Computed values

Q: What does DD-PBE0 give for ScAlN2 in R3m?
A: The calculated smallest direct gap is 4.420 eV.